Formula	Space group	System	Theory	Remark	Result
Sn2Se	Cmcm	at 2 GPa	rVV10	-	electronic density of states near the Fermi level (within about 0.2 eV) 0.121 states/eV per atom
Zn₂Cd₄Te₅Se	Cm	-	DFT-HSE06	-	highest zone-center phonon frequency of the computed cell 193.8 1/cm; energy relative to the composition-weighted average of Cd₆Te₅Se and Zn₆Te₅Se in their Cm forms 6.745 meV/atom
Li₂MgC₂O₆	R-3m	-	DFT-PBEsol	-	electron band mass 0.94 m₀
LuAuSi (lutetium gold silicide)	P6₃mc	using the LaAuSi cell parameters	DFT-PBEsol	-	calculated bandgap 0.00 eV
Cs₂KZrOCl₅	I4mm	-	r2SCAN+rVV10	doubtful	hole effective mass mh* harmonically averaged over directions 2.108 m₀
Pb2Fe2OS2F2	I4/mmm	-	DFT-HSE06	doubtful	calculated bandgap 1.61 eV
Zr₄V₂CN₅	P3m1	-	mBEEF	-	electronic density of states near the Fermi level (within about 0.4 eV) 0.437 states/eV per atom
MnVF₆ (manganese vanadium fluoride)	R-3	-	PBEsol+SOC	-	electronic density of states near the Fermi level (within about 0.2 eV) 0.829 states/eV per atom; highest spin moment of any atom 4.307 μB; maximum on-site orbital magnetic moment (absolute value) 0.072 μB